Calculated properties

* AgNCO [P21/m], Pb substituting for Ag, 1 in 8: r2SCAN+D3(BJ) net spin magnetisation per cell 1 μB, maximum local spin moment 0.184 μB
* V9Ir [C2/m]: r2SCAN+rVV10 cell volume per atom 13.1 Å^3/atom
* TiZr₂Hf₄N₇ [R3m]: mTASK electronic density of states near the Fermi level (within about 0.4 eV) 0.301 states/eV per atom
* ordered Ga₀.₂Al₀.₈N [I4/m], (110) surface, 13.7 Å thick layer: r2SCAN meta-GGA surface energy σ 2.32 J m⁻²
* PtAgCu2 [P4/mmm], Pd substituting for Ag, 1 in 8: r2SCAN+rVV10 energy of substitution -0.42 eV
* ordered Ta₀.₂₅Nb₁.₇₅N [P3m1], neutral Nb_Ta defect, 48-atom host supercell: r2SCAN meta-GGA mean radial displacement of the defect's first coordination shell (positive outward) 0.036 Å, maximum host-atom displacement Δr_max 0.037 Å
* Tl₂SeI₄ [I4/mmm], (101) surface, 5.9 Å thick layer: HSE06 hybrid DFT theoretical band gap 2.32 eV
* ordered Mg₀.₄Zn₀.₆S₀.₈Se₀.₂ [I4̄m2], (100) surface, 5.8 Å thick layer: HSE12 theoretical Eg^dir 3.605 eV
* Bi₄In₂Ba₃, (010) thin film, roughly 7 angstroms thick, using the ordered phase's crystallographic axes, outermost indium atoms replaced by aluminum: DFT (PBEsol) ionization energy 3.23 eV
* ordered Ga₀.₈₇₅Al₀.₁₂₅P₀.₅As₀.₅ [R3m]: BLYP theoretical largest energy gap near the Fermi level 0.970 eV, theoretical energy gap between occupied and unoccupied states 0.970 eV
* Cu₃Ni₃Ti₂ [R32]: r2SCAN meta-GGA unit-cell parameter a 6.775 Å, c-axis lattice parameter 7.358 Å, crystal density 7.877 g cm⁻³, average nearest-neighbor distance 2.384 Å, closest atom–atom distance 2.339 Å
* Ti2ZnN [P63/mmc], (10-10) surface, 10.3 Å film: DFT (PBEsol) WF 4.01 eV